Simulation summary

- Be-doped rock-salt SrO (1 Be replacing Sr in 16 formula units), stress-free: DFT (PBEsol) (remark: not checked against measurements) total energy referenced to 0.937 NaCl-type SrO plus 0.063 wurtzite-type BeO 117 meV per formula unit